Calculated properties

crystal	case	functional	remark	result	lab value
F-43m ZnSe (110) on a F-43m GaP (110) substrate	-	HSE06	-	valence offset (film less substrate) -0.47 eV	-
F-43m GaAs (110) on a P-4m2 InGaP₂ (100) [zincblende (110)] substrate	-	r²SCAN+rVV10 with dielectric-dependent hybrid r²SCAN band edges	not checked against measurements	valence offset (film less substrate) 0.38 eV; conduction offset (film less substrate) -0.17 eV	the interface of Ga0.5In0.5P with GaAs: valence band offset 262 meV (GaAs's edge is the higher, film, lattice-matched, from band gap difference of 483 meV minus measured conduction band offset, infrared intersubband absorption); the interface of GaAs with In0.5Ga0.5P: conduction band offset 0.12 eV (In0.5Ga0.5P's edge is the higher)
Sn in place of Si at the interface of TiSi(101) on Si(001)	1.69×10¹⁴ per cm²	HSE06	an idealized interface; the same calculation in r2SCAN failed its lab check	segregation energy (from the interior of Si) -0.34 eV; segregation energy (from the interior of TiSi) -1.55 eV; partition energy (inside TiSi less inside Si) 1.21 eV; shift of the electron barrier (doped less clean) -0.05 eV	-
TiC in contact with H-terminated diamond (111)	-	r2SCAN	-	interface energy 0.67 J/m²	-
I-42d CuInSe₂ (110) on a P-4m2 InGaAs₂ (100) [zincblende (110)] substrate	-	r²SCAN+rVV10 with dielectric-dependent hybrid r²SCAN band edges	not checked against measurements	valence offset (film less substrate) -0.24 eV; conduction offset (film less substrate) -0.06 eV	-
Bi₃Cd–a-Al₂O₃ interface	-	r²SCAN with HSE06 band edges	a learned potential made the glass; doubtful	hole barrier 4.066 eV	-
CuS₂ in contact with Ge (110)	-	r²SCAN with HSE06 band edges	this method failed its lab check	electron barrier 0.58 eV; hole barrier 0.07 eV	-
F-43m ZnTe (110) contacted by P-62m Pd₂Si (11-21)	-	r²SCAN+rVV10 with HSE06 band edges	this method failed a lab check: a barrier's change between two metals on one substrate	electron barrier 1.23 eV; hole barrier 0.80 eV	-
P-3m1 SrMg₂Sb₂ (0001) covered by Pm-3n Nb₃Sn (111)	-	r²SCAN+rVV10	this method failed a lab check: work of separation	work of separation 1.83 J/m²	-
P21/m HfTe3(10-1) on F-43m BN(110)	-	r²SCAN+rVV10	this method failed a lab check: work of separation	work of separation 0.38 J/m²	-
Pm-3m HfRu (110) covered by I4/mcm TiSb₂ (101)	-	r²SCAN+rVV10	-	work of separation 3.05 J/m²; shortest distance across 2.52 Å; contact potential -0.04 eV	-
Fm-3m MnSe (100) contacted by Fm-3m CoSi₂ (110)	-	r²SCAN+rVV10 with HSE06 band edges	this method failed a lab check: a barrier's change between two metals on one substrate	electron barrier 1.48 eV; hole barrier 0.72 eV	-